Computed values

With r²SCAN ΔSCF on r²SCAN+rVV10 geometries, we obtain for an N atom (in C10H24MoN3; bonded to 2 C and Mo) of the adsorbed product of the step O-H* + Mo(NtBu)2(NMe2)2 → O-Mo(NtBu)2(NMe2)* + HNMe2 on α-cristobalite SiO2 (101) with silanol number αOH = 4.9 nm⁻² (single silanols) (0.61 nm⁻² coverage) (remark: not checked against measurements; the product may have lower forms) a core-level N 1s binding-energy shift (relative to N bonded to 2 C and Mo in gaseous Mo(NtBu)2(NMe2)2) of 0.89 eV, an initial-state part of the N 1s shift (relative to N bonded to 2 C and Mo in gaseous Mo(NtBu)2(NMe2)2) of 1.47 eV and a final-state (screening) part of the N 1s shift (relative to N bonded to 2 C and Mo in gaseous Mo(NtBu)2(NMe2)2) of -0.58 eV.